Task: estimate the r2SCAN+rVV10 result for the (001) face of tetragonal ZnAg2SiSe4 in I-4 (remark: may be polar).
Answer: surface energy 0.63 J/m2

Q: What does DFT (r2SCAN) give for the (010) face of orthorhombic Al16Ga16As31P in Fmm2?
A: The surface energy is 0.79 J/m2.

Q: What does DFT (r2SCAN) give for the (001) face of monoclinic Ga3ZnZr3 in C2/m?
A: The surface energy is 1.67 J/m2.

Task: estimate the DFT (r2SCAN) result for the (114) surface of Ir4Zn3Si in I4/mmm.
Answer: surface energy 1.99 J/m2

Task: estimate the DFT (r2SCAN) result for the (100) face of monoclinic MgLa2GeO6 in P21/c.
Answer: surface energy 1.38 J/m2

Task: estimate the DFT (r2SCAN) result for the (110) face of monoclinic Ga2Si2O7 in C2/c.
Answer: surface energy 0.88 J/m2

Q: What does DFT (r2SCAN) give for the (110) face of orthorhombic GaLa3Se6 in Cmc21?
A: The surface energy is 0.48 J/m2.

Task: estimate the DFT (r2SCAN) result for the (01-13) face of trigonal NbTaC in P3m1.
Answer: surface energy 3.04 J/m2